Computed values

Compound, Symmetry, Case, Method, Mean NN distance [Å], Separation of the outermost nuclei along the surface normal [Å], Average layer-to-layer distance [Å]
SnGeSe2, #26, "ultrathin sheet, 3 layers", rVV10, 2.671, 14.35, 5.761